Computed values

harmonic transition-state theory on rev-vdW-DF2 run on the reaction Ni(iPr-amd)2* → Ni(CH3CH(CH2)NC(CH3)NCH(CH3)CH3)(iPr-amd)* + H* on Al/Ni-terminated NiAl(110) precovered with 1.8 CH3CH(CH2)CH3 per nm², 1.64 nm² cell, iPr-amd: N,N'-diisopropylacetamidinate (remark: this method missed its lab check on clean surfaces' barriers; any barrier to entering the layer is left out; may be too fast, as any rise to the separated fragments isn't counted) finished: log10 of the probability of reaction per impinging gas molecule at 300 °C, provided the layer does not block it = -3.4
LAK ΔSCF on r2SCAN geometries run on gallium zinc oxide (amorphous, 1 Ga per 1 Zn), Zn atom (with a share of the trapped electrons; neighbours O at 1.92, 2.04 and 2.14 Å; nearest metal Ga at 2.35 Å; 2.36 Å from the defect) at an O vacancy holding one H (charge -1; as H on metal; the missing O was bonded to 2 Ga and 1 Zn; nearest metals Ga at 1.8 Å, Ga at 1.8 Å, Zn at 2.4 Å, Zn at 3.0 Å and Zn at 3.3 Å) (remark: not checked against measurements; a learned potential made the glass; metals trap two of the electrons; without the cell's charged background, about 0.2 eV higher per unit of positive charge) finished: Zn 2p core-level binding energy shift relative to the Zn average in the defect-free film = -0.09 eV
PBEsol ΔSCF on HSE06 geometries run on a-SiO2/a-InGaZnO4 stack, O atom (bonded to 2 Ga at 1.83 Å with an angle of 139°; 2.9 Å from the defect's centre; 3.0 Å into the amorphous InGaZnO4 from the interface) at an O vacancy with 2 N in place of 2 O beside it (charge 0; 1.0 Å into the amorphous InGaZnO4 from the interface) in a stack (remark: atoms' shifts narrowly missed their lab check; one small model of the interface; includes a wider rearrangement of the stack) finished: O 1s XPS peak shift toward higher binding energy from the average position inside the amorphous InGaZnO4 before the defect is introduced = -0.30 eV, ΔE_init(O 1s) relative to the mean binding energy inside defect-free a-InGaZnO4 = -0.49 eV, core-hole screening part of the oxygen 1s XPS peak shift from the mean position inside the defect-free amorphous InGaZnO4 layer = 0.19 eV
HSE06 (relaxed in HSE06) run on F interstitial in 4:2:3 (In:Ga:Zn) amorphous In-Ga-Zn oxide (remark: a learned potential made the glass; not checked against measurements; a lower hop is often missed; one hop doesn't show how mobile it is) finished: spread (standard deviation) across sites of the lowest one-hop diffusion barrier of F, charge -1 = 0.59 eV
r2SCAN+rVV10 run on fluorinated wurtzite ZnO(10-10) with 11.9 F per nm², surface O atom (bonded to H and 2 Zn; 1.9 Å below the adsorbate-free surface's top heavy atom) beside reacted hexafluoroacetylacetone (enol) (split into C5HF6O2 (on Zn) and H (on O)), coverage 0.75 per nm² (remark: the surface is metastable, as it has a lower form; other products may be lower) finished: bond distance R(O–H) = 0.97 Å, shortest O–Zn bond length = 1.95 Å, largest bond length d(O–Zn) = 1.99 Å
optB88-vdW on rev-vdW-DF2 geometries run on hydrogen-terminated silicon (110) surface with a single hydrogen atom on every outermost silicon atom, ordered monolayer of the alkyne C8H6 (Si-H* + R-C≡CH → Si-CH=CHR*, R = phenyl), 3.19 molecules per nm², 2 per cell (remark: not checked against measurements) finished: SAM formation energy per molecule vs the unfunctionalized surface and gas-phase precursor (negative if exothermic) = -2.49 eV
r²SCAN run on amorphous In2O3, In atom (bonded to 6 O at 2.13 to 2.23 Å) (the lower in coupling of 2 such), defect-free, quenched sample 6 (remark: such values missed their lab check, which had only other elements; a learned potential made the glass) finished: ¹¹⁵In C_Q = 145 MHz, η (EFG) = 0.75
r2SCAN+rVV10//rev-vdW-DF2 run on HBr adsorbed on Al-terminated Al3Ta(110) precovered with 7.2 Br per nm², 1.4 nm² cell (remark: the same calculation in rev-vdW-DF2 missed its lab check on clean surfaces; the surface itself rearranges; the layer has a lower arrangement that the search missed; may include a further rebuilding of the surface) finished: adsorption energy, with more negative values meaning stronger binding = -0.25 eV, adsorption energy difference from the bare surface (positive if weaker) = 0.05 eV
GGA-PBEsol run on clean Ir(111), band of the Ir-F stretch of F bonded to Ir (one mode per cell) at the reacting site after the step MoF6 → MoF5* + F*, 1.0 nm² cell (remark: such values missed their lab check in r2SCAN+rVV10; the product may have lower forms) finished: harmonic normal-mode frequency = 552 cm^-1
r2SCAN+rVV10 run on free-standing (101) slab of polar orthorhombic (Pca21) HfO2 with 8 cation layers, polar axis c, with 1 × (O replaced by 2 Cl) on each face per 36 Å² cell (remark: not checked against measurements; it may have no barrier to the lower form; only metastable) finished: cation interlayer distance d_1,2, counted from the positive polar face = 1.599 Å, cation interlayer distance d_2,3, counted from the positive polar face = 1.885 Å, cation interlayer distance d_3,4, counted from the positive polar face = 1.874 Å, cation interlayer distance d_4,5, counted from the positive polar face = 1.841 Å, cation interlayer distance d_5,6, counted from the positive polar face = 1.819 Å, cation interlayer distance d_6,7, counted from the positive polar face = 1.921 Å
DD-r2SCAN run on C-type Sc2O3, oxygen vacancy neighboring nitrogen incorporated on the oxygen sublattice (VO–NO), in its lowest form at each charge (remark: its two charges lie on unlike sites or axes; not checked against measurements) finished: E(0/1+) - E_VBM = 4.34 eV, pressure coefficient of the (+1/0) charge transition level with respect to the valence band edge = -6 meV/GPa, pressure coefficient of the energy separation from the (+1/0) level up to the CBM = 14 meV/GPa
HSE06 ΔSCF on r2SCAN geometries run on periclase (MgO), platinum incorporated on the magnesium sublattice (PtMg), charge -2, atom: Pt with 4 O at 2.03 to 2.56 Å and 5 Mg at 2.34 to 2.60 Å, part of the defect (remark: such values missed their lab check, which had only other elements) finished: Pt 4f BE shift referenced to the platinum-on-magnesium defect with charge +2 = -8.00 eV